Calculations on Ti4In2CO in P-3m1 with DFT (PBEsol) (remark: without LO-TO splitting) yield a top zone-centre optical mode of 656 cm⁻¹. Calculations on WMoIrRu in Pmmm with DFT (PBEsol) yield a min. optical phonon freq. at Γ (imag. as negative) of 111.6 cm⁻¹, an e-ph coupling constant of 0.559 and a 300 K electron mean free path of 6.915 nm. With rev-vdW-DF2, we obtain for HfIrAg₂ in P4/mmm a theoretical bandgap energy of 0.0 eV. With TM, we obtain for Zr₄PdHg in P4/mmm a density of electronic states g(E) within roughly 0.2 eV on either side of the Fermi level of 0.782 states/eV per atom. Calculations on InSnP in F4̄3m with MS-B86bl yield a ΔE_f of 0.4 eV per atom. Calculations on MnFePtAl in F4̄3m with PBEsol+DMFT yield a largest paramagnetic-state d-shell local moment at long times of 3.514 μ_B and a largest instantaneous d-electron local moment of 3.685 μ_B. With B3LYP, we obtain for antifluorite dimagnesium silicide (+3% biaxial strain in the (110) plane, other dimensions held) a theoretical direct band gap of 2.460 eV, an E_strain of 15.88 meV/atom and an average in-plane normal stress (+ tensile, − compressive) of 3.681 GPa. Experiment gives unstrained Mg2Si (fluorite, Fm-3m) a smallest direct gap of 2.1 eV (Γ15 to Γ1 transition, from optical spectra). With r2SCAN+D3(BJ)-ATM, we obtain for InBiS₃ in Pnma a ΔE_f of -0.7 eV per atom.